| formula | system | theory | remark | result |
|---|---|---|---|---|
| β-SiC | S_C defect, using elemental reference phases for the atomic chemical potentials | DFT-HSE06 | not checked against measurements | formation energy with Fermi level in mid gap 0.89 eV; most stable charge with Fermi level in mid gap 2 e; formation energy with Fermi level at valence band top (charge +2) -1.34 eV; formation energy with Fermi level at valence band top (charge +1) 0.57 eV; formation energy with Fermi level at valence band top (charge 0) 2.78 eV |
| amorphous Al₂O₃ surface with F at an areal density of 7.2 atoms/nm² | surface O atom (bonded to 2 Al, and to B of the adsorbate; 0.3 Å below the adsorbate-free surface's top heavy atom) beside intact adsorbed BCl3, adsorbed at an areal density of 0.90/nm² | PBEsol ΔSCF on r2SCAN+rVV10 geometries | its lab check passed, but had no case like this; one small patch, and a learned potential made the glass; the surface is metastable, as it has a lower form; partly dissociated, with a bond stretched by over 18%; at best metastable, as a reacted form is lower; a bond of the surface opens | core-level O 1s binding energy (from the vacuum level of the adsorbate-free surface, calibrated to one measured line) 538.31 eV; core-level O 1s binding-energy shift (relative to the substrate's own line) 0.57 eV |
| ligand redistribution HfCl₄(g) + Al(C₂H₅)₃(g) → Hf(C₂H₅)Cl₃(g) + Al(C₂H₅)₂Cl(g) | - | PW6B95-D3(BJ)//ωB97X-D3(BJ) | not checked against measurements; a lower saddle may exist | transition-state enthalpy at 298 K (relative to the separated reactants, singlet path, step 2 of 2) -23.0 kJ/mol |
| isolated Cu atom on suspended pristine single-layer h-BN | - | HSE06+rVV10 on r2SCAN+rVV10 geometries | not checked against measurements | barrier to pass through the sheet from where it lands 6.96 eV |